DFT results

At the DFT (PBEsol) level, the (0 1 0) facet of Au<sub>4</sub>Sn<sub>2</sub>Bi<sub>3</sub> [C2/m] (film thickness 8.4 Å) shows an electron work function of 4.39 eV.

At the OFR2 level, a W atom occupying an Al lattice site (WAl) (4-fold site) in θ-Al<sub>2</sub>O<sub>3</sub> (1/12 substitution) shows a cell spin magnetic moment of 3 μ_B and a largest atomic spin magnetic moment of 2.200 μ_B.

According to HSE06 hybrid DFT, a neutral O vacancy (VO) in AuO [C2/c] (32-atom simulation cell) (remark: doubtful: the average over energy may be far from the value at the Fermi level itself, and can even change the other way) has a DOS within ~0.4 eV of E<sub>F</sub> of 0.086 states/eV per atom.

According to HISS+SOC, the (1 1 0) facet of NaRaIrH<sub>6</sub> [F-43m] (film thickness 8.4 Å) (remark: doubtful: the cells may differ in a second way, such as a distortion that only some of them made, so their differences needn't come from the stated change) has a computed VBM–CBM gap of 4.18 eV.

According to vdW-DF2, the (10-10) facet of Li<sub>3</sub>LaAs<sub>2</sub> [P-3m1] (film thickness 7.5 Å) has an electron affinity of 3.62 eV.

At the r2SCAN meta-GGA level, SnHgS<sub>2</sub> [P-3m1] shows an a-axis length of 3.657 angstrom, a c-axis lattice parameter of 9.222 angstrom, a theoretical density of 5.960 g/cm^3, an average nearest-neighbor distance of 2.845 angstrom and an average distance from Hg to its 12 nearest neighbors of 3.720 angstrom.

At the DFT (PBEsol) level, a neutral aluminum antisite on the iron site (site 1 of 2) in intermetallic UFe8Al4 [C2/m, No. 12] (26-atom cell, chemical potentials of the pure elements) (remark: doubtful) shows an energy of formation of -0.13 eV.

At the r2SCAN meta-GGA level, Nb<sub>2</sub>Mo<sub>2</sub>Co<sub>3</sub> [P3m1] shows a theoretical density of 9.571 g/cm^3, an average nearest-neighbor distance of 2.481 angstrom, an a-axis length of 4.815 angstrom, a c-axis lattice parameter of 4.792 angstrom, an average distance from Mo to its 14 nearest neighbors of 2.822 angstrom and an average distance from Nb to its 14 nearest neighbors of 2.832 angstrom.

At the r2SCAN+SOC level, Ti<sub>2</sub>InS [R3m] shows a DOS within ~0.4 eV of E<sub>F</sub> of 0.722 states/eV per atom.

At the GAM level, a Fe atom occupying a Ru lattice site (FeRu) in Ru<sub>2</sub>CoNi<sub>2</sub>Al<sub>5</sub> [P4/mmm] (1/8 substitution) shows a DOS within ~0.4 eV of E<sub>F</sub> of 0.503 states/eV per atom, a degree of spin polarisation around E<sub>F</sub> of -9.59 %, a cell spin magnetic moment of 4.961 μ_B and a largest atomic spin magnetic moment of 2.563 μ_B.

At the r2SCAN+SOC level, the (11-20) facet of FrZnBi [P-6m2] (film thickness 11.7 Å) (remark: doubtful: it includes the strain energy of another functional's geometry) shows a surface energy σ of 0.27 J m-2.

According to r2SCAN+D3(BJ), Ti<sub>3</sub>S<sub>5</sub>Te [P31m] has a heat of formation of -1.44 eV/atom.

At the SOGGA level, a vanadium atom occupying a Si lattice site in monoclinic Cu<sub>2</sub>SiS<sub>3</sub> [Cc] (1/6 substitution) shows a cell spin magnetic moment of 0.997 μ_B and a largest atomic spin magnetic moment of 1.139 μ_B.

At the r2SCAN+SOC level, the (010) surface of Y2ScN3 [Immm] (7.1 Å film) shows a surface energy σ of 1.17 J m-2.

At the HSE06 hybrid DFT level, the (0 1 0) facet of Mg<sub>2</sub>Pb<sub>2</sub>Se<sub>3</sub>Te [P1] (film thickness 8.3 Å) shows an ionization energy of 5.21 eV.

According to DFT (PBEsol), the (1 0 0) facet of Eu<sub>2</sub>CN<sub>2</sub>Cl<sub>2</sub> [C2/m] (film thickness 9.4 Å) has a surface energy σ of 0.75 J m-2.